gaseous GaH2(NHMe)⁻, doublet, anion of: dihydrido(methylamido)gallium by ωB97X-D3(BJ) (remark: the ion is at best metastable) => zero point energy (ZPE) 1.768 eV
gaseous CoCl2(OMe2)⁺, quintet, cation of: dichloro(dimethyl ether)cobalt by ωB97X-D3(BJ) => zero point energy (ZPE) 2.320 eV
gaseous (SiH3)2O⁺, doublet, cation of: disiloxane by ωB97X-D3(BJ) => zero point energy (ZPE) 1.390 eV
gaseous ZrCl2I⁻, triplet, anion of: dichloroiodozirconium by ωB97X-D3(BJ) (remark: a ground state's spin is unsure) => zero point energy (ZPE) 0.062 eV
gaseous NbOCl⁻, quartet, anion of: chlorooxoniobium by ωB97X-D3(BJ) => zero point energy (ZPE) 0.086 eV
gaseous ScBr2(NH2), name: amidodibromoscandium by ωB97X-D3(BJ) => zero point energy (ZPE) 0.724 eV, smallest harmonic wavenumber 62 cm^-1, harmonic wavenumber of the highest-frequency mode 3640 cm^-1
gaseous PHMe2, name: dimethylphosphine by ωB97X-D3(BJ) => zero point energy (ZPE) 2.303 eV
gaseous SiMe2(iPr), name: isopropyldimethylsilicon by ωB97X-D3(BJ) => zero point energy (ZPE) 4.575 eV
gaseous Sc(NCO)3⁻, doublet, anion of: tris(isocyanato)scandium by ωB97X-D3(BJ) => zero point energy (ZPE) 1.044 eV
gaseous SnH(NH2), name: amidohydridotin by ωB97X-D3(BJ) => zero point energy (ZPE) 0.842 eV, smallest harmonic wavenumber 409 cm^-1, harmonic wavenumber of the highest-frequency mode 3708 cm^-1
gaseous GaClI, name: chloroiodogallium by ωB97X-D3(BJ) => zero point energy (ZPE) 0.046 eV
gaseous NFBr2⁻, doublet, much stretched, anion of: dibromofluoroamine by ωB97X-D3(BJ) => zero point energy (ZPE) 0.139 eV
gaseous Si(CH2Ph)(OMe)3, name: (benzyl)trimethoxysilane by ωB97X-D3(BJ) => zero point energy (ZPE) 6.805 eV
gaseous SiEtF⁻, doublet, anion of: ethylfluorosilicon by ωB97X-D3(BJ) => zero point energy (ZPE) 1.806 eV
gaseous NbOBr3⁺, doublet, cation of: tribromooxoniobium by ωB97X-D3(BJ) => zero point energy (ZPE) 0.162 eV, smallest harmonic wavenumber 40 cm^-1, harmonic wavenumber of the highest-frequency mode 1124 cm^-1
gaseous PtO3⁺, doublet, cation of: platinum trioxide by ωB97X-D3(BJ) => zero point energy (ZPE) 0.190 eV
gaseous MgCl(NHMe)⁺, doublet, cation of: chloro(methylamido)magnesium by ωB97X-D3(BJ) => zero point energy (ZPE) 1.460 eV, smallest harmonic wavenumber 45 cm^-1, harmonic wavenumber of the highest-frequency mode 3487 cm^-1
gaseous InMe(OH2)⁺, doublet, cation of: aqua(methyl)indium by ωB97X-D3(BJ) => zero point energy (ZPE) 1.595 eV, smallest harmonic wavenumber 64 cm^-1, harmonic wavenumber of the highest-frequency mode 3886 cm^-1
gaseous BCl(NH2)2⁺, doublet, cation of: diaminochloroborane by ωB97X-D3(BJ) => zero point energy (ZPE) 1.585 eV, smallest harmonic wavenumber 284 cm^-1, harmonic wavenumber of the highest-frequency mode 3620 cm^-1
gaseous Al(OiPr), name: isopropoxoaluminium by ωB97X-D3(BJ) => zero point energy (ZPE) 2.685 eV
gaseous MoPhCl5, name: pentachloro(phenyl)molybdenum by ωB97X-D3(BJ) => zero point energy (ZPE) 2.676 eV
gaseous SiCpMe⁻, doublet, rearranged, anion of: (cyclopentadienyl)(methyl)silicon by ωB97X-D3(BJ) => zero point energy (ZPE) 3.221 eV
gaseous SnH3(NHMe), name: trihydrido(methylamido)tin by ωB97X-D3(BJ) => zero point energy (ZPE) 2.030 eV
gaseous GaCl2(StBu)⁺, doublet, cation of: (tert-butanethiolato)dichlorogallium by ωB97X-D3(BJ) => zero point energy (ZPE) 3.443 eV